Calculated properties

AlB2-type YB2 (P6/mmm), Cl substituting for B, under -1% of biaxial strain in the (0001) plane, 1 in 16 | DFT-LDA (remark: doubtful: it includes the strain energy of another functional's geometry) | substitution energy: 0.16 eV
stishovite (SiO2) (P42/mnm), (100) surface, 8.4 Å film | SevenNet-l3i5 (machine-learned potential) | surface energy per unit area: 1.03 J m⁻² [experimental value: SiO2 (phase not stated): mean surface energy 0.307 J/m² (silica)]
ClSe8 (No. 1), pair arrangement: intermediate | DFT (PBE) | shortest Cl–Cl distance: 4.587 angstrom
Al3BP4 (Cm) | MACE-MPA-0 (machine-learned potential) | volume: 18.6 Å^3/atom
Fe3Ge2 (No. 187), Al-for-Fe substitution (next to 6 Fe and 5 Ge), 5.56% Al doping | DFT (PBEsol) | D(E) averaged from about 0.4 eV below to about 0.4 eV above EF: 0.806 states/eV per atom | spin polarization around the Fermi energy: -32.72 % | total magnetization of the cell: 27.79 Bohr magnetons | maximum atom-resolved spin moment: 2.022 Bohr magnetons
AlGa2N2P (No. 8), Sn-for-P substitution (site 1 of 2), 1-in-6 replacement | DFT (PBE) (remark: doubtful) | total magnetization of the cell: 0.416 Bohr magnetons | maximum atom-resolved spin moment: 0.080 Bohr magnetons
OsSe2 (osmium diselenide) (No. 205), (001) surface plane, 5.9 Å thick film | PW91 | calculated lowest direct bandgap: 0.210 eV
Al4N3P(11-20) (No. 156), 6.5 Å thick film | DFT (PBEsol) | electron affinity χ: 3.50 eV
Ag3Mg(100) (No. 139), 4.1 Å thick film | DFT (PBEsol) | avg. NN distance rNN: 2.818 angstrom | z_max − z_min of the slab's atomic positions: 2.168 angstrom | min. internuclear distance: 2.800 angstrom
P (phosphorus), Sb at a substitutional site in a sheet, 5.56% Sb doping | HSE06@PBE | calculated widest band gap in the vicinity of the Fermi level: 2.355 eV | calculated energy of the lowest unoccupied state relative to the highest occupied state: 2.355 eV
Ni (nickel) (No. 225), (111) surface plane, 6.0 Å thick film | EAM (force field) | surface energy per unit area: 1.63 J m⁻² [experimental value: Ni (Fm-3m): mean surface energy 2.385 J/m² (high temperature, printed temperature unit doubtful)]
In2Ga2SbP3 (Cmm2) | DFT (PBE) | volume: 25.8 Å^3/atom
C6Ge5Sn (No. 157) | DFT-LDA | longitudinal sound speed in the polycrystalline material: 7.879 km s⁻¹ | isotropic aggregate VS: 4.951 km s⁻¹ | Debye characteristic temperature from elastic data: 708.5 K
MgO (Fm-3m), (110) surface, 8.9 Å film | HSE06@PBE | ionization energy: 5.99 eV [experimental value: MgO (Fm-3m): ionisation energy 6.7 eV (MIES)]
Al2ClP (No. 31), isolated sheet, 2 ML | HSE06@PBE | electron affinity χ: 5.15 eV
ordered AlP0.5As0.5 (No. 160), neutral Al interstitial, 28-site supercell | DFT (PBE) | largest host-atom relaxation distance: 0.212 angstrom
ordered W0.5Mo0.5SeS (No. 156), neutral vacant Se site (site 3 of 4), 36-atom cell, μi = μi(pure element) | rVV10 | energy of formation: 2.46 eV
Al2MgN4Ti (No. 187) | PET-OMAD-S (machine-learned potential) | formation energy from the elements: -1.20 eV atom⁻¹
ordered In0.5Al0.5P0.5As0.5(11-20) (No. 160), 6.2 Å thick film | DFT (PBE) | ionization energy: 5.26 eV
HgMnTe2 (No. 115), Al-for-Hg substitution, 1-in-8 replacement | DFT (PBE) | a-axis lattice constant: 4.572 angstrom | c-axis length: 6.367 angstrom | average bond length at the dopant site (4 nearest neighbors): 2.684 angstrom | volume change per atom: -0.626 %
fcc ruthenium metal(110), 13.2 Å thick film | DFT-LDA | D(E) averaged from about 0.2 eV below to about 0.2 eV above EF: 1.137 states/eV per atom
Sn2SiC (R3m), (11-20) surface, 3.8 Å film | DFT (PBE) | electron affinity χ: 4.02 eV
Co3Ni2Si10 (C2/m) | AM05 | D(E) averaged from about 0.4 eV below to about 0.4 eV above EF: 0.228 states/eV per atom
Ruddlesden-Popper barium orthoplumbate(001) (No. 139), 13.4 Å thick film | DFT (PBE) | surface energy per unit area: 0.53 J m⁻²